Simulation summary

1. Cs₃TeO₄F in P4̄3m: DFT-HSE06 a 6.219 angstrom, ρ_calc 4.207 g cm⁻³, mean nearest-neighbor separation 2.386 angstrom, mean interatomic distance between tellurium and its 4 nearest neighbouring atoms 1.813 angstrom
2. Sc₄PSe₂S in P2/m: DFT-r2SCAN a 6.537 angstrom, length of lattice vector b 3.771 angstrom, unit cell dimension c 6.641 angstrom
3. InSb₂O₄Br in P4/mmm: DFT-r2SCAN a 3.736 angstrom, unit cell dimension c 9.057 angstrom, ρ_calc 6.596 g cm⁻³, mean nearest-neighbor separation 2.324 angstrom, mean interatomic distance between bromine and its 20 nearest neighbouring atoms 3.580 angstrom
4. Zn₂MgO₃ in C222₁: DFT-r2SCAN a 4.536 angstrom, length of lattice vector b 13.68 angstrom, unit cell dimension c 4.562 angstrom
5. SrSiF in C2/m: DFT-HSE06 a 6.909 angstrom, length of lattice vector b 3.995 angstrom, unit cell dimension c 9.060 angstrom, ρ_calc 3.700 g cm⁻³, mean nearest-neighbor separation 2.475 angstrom, mean interatomic distance between silicon and its 3 nearest neighbouring atoms 2.462 angstrom
6. Mg₃Ca₄ in I4/mmm: DFT-r2SCAN a 3.852 angstrom, unit cell dimension c 31.50 angstrom, ρ_calc 1.658 g cm⁻³, mean nearest-neighbor separation 3.350 angstrom, mean interatomic distance between magnesium and its 12 nearest neighbouring atoms 3.498 angstrom
7. Zr3C2Si in P63/mmc: DFT-r2SCAN a 3.343 angstrom, unit cell dimension c 18.86 angstrom
8. NbS₂, Nb-site vanadium in a sheet, 1 in every 12 substituted: DFT-PBEsol a 3.313 angstrom, out-of-plane distance between the outermost atoms 3.091 angstrom, average distance from the impurity site to the 6 nearest atoms 2.376 angstrom, relative change in area per atom -0.674 %
9. ScHf2N3 in P-3m1: DFT-r2SCAN a 3.192 angstrom, unit cell dimension c 7.822 angstrom, ρ_calc 10.68 g cm⁻³, mean nearest-neighbor separation 2.249 angstrom, shortest interatomic distance d_min 2.240 angstrom
10. Ti₃Ge in Pm3̄n, Ge-site Ga, 1 in every 8 substituted: DFT-r2SCAN a 5.036 angstrom, average distance from the impurity site to the 12 nearest atoms 2.831 angstrom, change in average atomic volume 0.192 %
11. Sn₂Cu in Fm3̄m: DFT-PBEsol a 6.396 angstrom
12. wurtz-stannite HgCu₂SiSe₄, Cu-site Ca, 1 in every 8 substituted: DFT-r2SCAN a 8.237 angstrom, length of lattice vector b 6.885 angstrom, unit cell dimension c 6.635 angstrom, average distance from the impurity site to the 4 nearest atoms 2.795 angstrom, change in average atomic volume 4.379 %